{"formula": "clean Cu(100)", "case": "surface Cu atom (bonded to 8 Cu, and to O of the adsorbate; level with the adsorbate-free surface's top heavy atom; one of 4 alike) beside intact adsorbed Mo(CO)6, 0.99 nm⁻² coverage", "xc": "r2SCAN ΔSCF on r2SCAN+rVV10 geometries", "remark": "its lab check passed, but had no case like this; at best metastable, as a reacted form is lower", "core-level Cu 2p3/2 binding energy (from the Fermi level, calibrated to one measured line) [eV]": 932.49, "core-level Cu 2p3/2 binding-energy shift (relative to the substrate's own line) [eV]": -0.32, "initial-state part of the Cu 2p3/2 shift (relative to the substrate's own line) [eV]": -0.54, "final-state (screening) part of the Cu 2p3/2 shift (relative to the substrate's own line) [eV]": 0.22}
{"formula": "amorphous In-Zn-O with In:Zn = 5:1", "case": "Zn atom (bonded to 4 O at 1.93 to 2.08 Å), quenched sample no. 7, free of defects", "xc": "HSE06 on r2SCAN geometries", "remark": "such values missed their lab check; a learned potential made the glass", "quadrupole coupling C_Q of ⁶⁷Zn [MHz]": -21.1}
{"formula": "β-Si3N4(0001) surface terminated with 6.0 NH2 and 6.0 NH per nm²", "case": "band of the antisymmetric N-H stretch of hydrogen-bonded NH2 bonded to Si (one mode per cell) at the reacting site after the step N-H* + N-Hf(NH2)3* → (N)2Hf(NH2)2* + NH3 (earlier: HfCl4 binds at N-H and loses Cl as HCl, then NH3 replaces the grafted group's Cl with NH2, releasing HCl (three times)), cell covering 1.5 square nanometres", "xc": "PBEsol", "remark": "the product may have lower forms", "mean length of the stretching bonds [Å]": 1.030}
{"formula": "regular Si-O bond near the interface of SiO2-covered Si0.75Ge0.25(001) strained to the Si lattice constant", "case": "0.6 Å into the Si0.75Ge0.25 from interface 1, total charge 0, reaction: Si-O + HF → Si-F + H-O", "xc": "RPBE", "remark": "one path at one site in one model; not checked against measurements", "forward barrier [eV]": 0.96, "reverse barrier [eV]": 0.26, "reaction energy (final less initial state) [eV]": 0.69}